## BaNiGa2 in R-3m, (10-10) surface, 6.0 Å film
WC results
remark: doubtful
N(E) within ~0.2 eV of EF: 0.798 states/eV per atom

## LiO3Ru in R-3c
DFT-PBEsol results
N(E) within ~0.2 eV of EF: 0.566 states/eV per atom
Hill shear modulus: 87.69 GPa
aggregate Young's modulus Y (VRH): 226.4 GPa
second-order elastic constant C11: 333.8 GPa
second-order elastic constant C12: 120.5 GPa
second-order elastic constant C13: 125.7 GPa